First-principles data

Calculations on LiPbF$_3$ (space group R3c, No. 161) with r2SCAN meta-GGA yield a magnetic moment of 0.00 μB/atom. Calculations on Sr3Al2O6 (space group R-3m) with r2SCAN+rVV10 yield a magnetic moment of 0.00 μB/atom. With HSEsol, we obtain for PbCu7In8Te16 (space group I-4) a magnetic moment of 0.00 μB/atom. With r2SCAN meta-GGA, we obtain for Ag$_8$In$_8$NTe$_{15}$ (space group C2, No. 5) a magnetic moment of 0.00 μB/atom. Calculations on K$_2$CuP$_4$O$_{12}$ (space group P2$_1$/c, No. 14) with r2SCAN meta-GGA (remark: the magnetic order is undecided) yield a magnetic moment of 0.05 μB/atom. Calculations on Pd$_2$AuHg (space group Fm-3m, No. 225) with r2SCAN meta-GGA yield a magnetic moment of 0.00 μB/atom. With r2SCAN meta-GGA, we obtain for YNiGa$_3$ (space group Pnma, No. 62) a magnetic moment of 0.00 μB/atom. Calculations on SrFeTeO$_6$ (space group C2, No. 5) with r2SCAN+U (remark: the magnetic order is undecided) yield a magnetic moment of 0.44 μB/atom. With r2SCAN+rVV10, we obtain for Ba$_2$Nb$_2$TeO$_{10}$ (space group Pbca, No. 61) a magnetic moment of 0.00 μB/atom. Calculations on Ni6InTe2 (space group I-4m2) with r2SCAN meta-GGA yield a magnetic moment of 0.00 μB/atom. With r2SCAN+rVV10, we obtain for BaSn$_3$S$_4$ (space group Pm, No. 6) a magnetic moment of 0.00 μB/atom. Calculations on Y$_2$MgGe$_2$ (space group Cmmm, No. 65) with r2SCAN meta-GGA yield a magnetic moment of 0.00 μB/atom. With HSE06 hybrid DFT, we obtain for Cu2MgSiS4 (space group I-42m) a magnetic moment of 0.00 μB/atom. Calculations on CaV(PO$_4$)$_2$ (space group C2/m, No. 12) with r2SCAN+U yield a magnetic moment of 0.00 μB/atom. With r2SCAN meta-GGA, we obtain for Cu$_2$CdSnTe$_3$S (space group Cm, No. 8) a magnetic moment of 0.00 μB/atom. With r2SCAN meta-GGA, we obtain for ordered SrGa$_{1.5}$Al$_{0.5}$ (space group P-6m2, No. 187) a magnetic moment of 0.00 μB/atom. Calculations on Sr$_2$ScCrAsO$_3$ (space group P4/nmm, No. 129) with r2SCAN meta-GGA yield a magnetic moment of 0.00 μB/atom. Calculations on BaZnInPb$_2$ (space group I4mm, No. 107) with r2SCAN meta-GGA yield a magnetic moment of 0.00 μB/atom. Calculations on Pb7Ti16SnO48 (space group C2/m) with B3LYP yield a magnetic moment of 0.00 μB/atom. With r2SCAN+U, we obtain for La$_3$CrTi$_3$O$_{12}$ (space group Pm, No. 6) a magnetic moment of 0.00 μB/atom. With r2SCAN+rVV10, we obtain for Bi$_2$SnTe$_4$ (space group R-3m, No. 166) a magnetic moment of 0.00 μB/atom. Calculations on Hf2GaN (space group P63/mmc) with HSE06 hybrid DFT yield a magnetic moment of 0.00 μB/atom. Calculations on Sc$_{15}$In$_{16}$SbO$_{48}$ (space group R3, No. 146) with r2SCANh yield a magnetic moment of 0.00 μB/atom. Calculations on LaGdAl$_4$ (space group F-43m, No. 216) with r2SCAN meta-GGA yield a magnetic moment of 1.29 μB/atom. With r2SCAN meta-GGA, we obtain for RhAuBe$_2$ (space group Fm-3m, No. 225) a magnetic moment of 0.00 μB/atom. Calculations on LiSr$_{12}$Cu$_{11}$Sc$_{12}$Se$_{36}$ (space group Imm2, No. 44) with r2SCAN meta-GGA yield a magnetic moment of 0.00 μB/atom. Calculations on Zr$_9$S$_2$ (space group I4$_1$/amd, No. 141) with r2SCAN meta-GGA yield a magnetic moment of 0.00 μB/atom. Calculations on half-Heusler ScPdBi (space group F-43m, No. 216) with r2SCAN+rVV10 yield a magnetic moment of 0.00 μB/atom. Calculations on Ti$_3$Re$_2$Sn (space group P4/mmm, No. 123) with r2SCAN meta-GGA yield a magnetic moment of 0.00 μB/atom. Calculations on Sc$_2$Au$_2$Sn (space group P4/mbm, No. 127) with r2SCAN+rVV10 yield a magnetic moment of 0.00 μB/atom. Calculations on Ti$_6$Nb$_{17}$MoO$_{36}$ (space group P1, No. 1) with r2SCAN meta-GGA (remark: the magnetic order is undecided) yield a magnetic moment of 0.02 μB/atom. Calculations on Ir$_{32}$In$_{15}$B$_{32}$P (space group C2/m, No. 12) with r2SCAN meta-GGA yield a magnetic moment of 0.00 μB/atom.